Computed values

4H-SiC (space group P6<sub>3</sub>mc), B incorporated on the C sublattice, 4H polytype, charge 0, spin 1/2, on the quasi-cubic site of C, about C1 symmetry, nucleus: B with 4 Si at 1.92 to 1.99 Å, part of the defect and with the most spin by r²SCAN on HSE06 geometries (remark: in a test radical the isotropic part was over 25% off the all-electron value) => ¹¹B isotropic HFCC 28.8 MHz, b(¹¹B) (A∥ = a + 2b) 21.5 MHz
amorphous InGaZnO4 of low density (5.53 g/cm³), In atom (bonded to 5 O; 2.99 Å from the defect) at interstitial H (charge +1; as a hydroxyl; nearest metals In at 2.6 Å, Ga at 2.6 Å, In at 3.0 Å, Ga at 3.0 Å and Zn at 3.5 Å) by r2SCAN (remark: such values missed their lab check, which had only other elements; a learned potential made the glass; includes a lasting rearrangement of the glass) => ¹¹⁵In quadrupolar coupling constant C_Q -263 MHz, η (EFG) 0.47